DFT results

Ca2TiO4 [I4/mmm], electrons / r2SCAN with spin–orbit coupling / Seebeck coefficient at 900 K and a carrier concentration of 1e+18 cm⁻³: -641 μV/K / Seebeck coefficient at 900 K and a carrier concentration of 1e+19 cm⁻³: -443 μV/K / Seebeck coefficient at 900 K and a carrier concentration of 1e+20 cm⁻³: -245 μV/K / Seebeck coefficient at 900 K and a carrier concentration of 1e+21 cm⁻³: -65 μV/K
ZrNI [R-3m] / r2SCAN+rVV10 (remark: without LO-TO splitting) / highest phonon wavenumber at q = 0 (without LO–TO splitting): 621 cm-1